Simulation summary

| Crystal | Case | Theory | Remark | E(0/-1) − EV in terms of the 4H-SiC valence band edge [eV] | (0/-1) level below EC of 4H-SiC [eV] | Defect level (0/-1) above EV of a-SiO2 [eV] | E_CBM(a-SiO2) − ε(0/-1) [eV] |
|---|---|---|---|---|---|---|---|
| an O vacancy near the interface of nitrided SiO2 on 4H-SiC(11-20) | 0.6 Å into the amorphous SiO2 from interface 1, at a site bonded to 2 Si | hybrid DFT (HSE06) | one site in one model; one charge is only metastable; this method missed its lab check | 4.80 | -1.66 | 7.33 | 0.14 |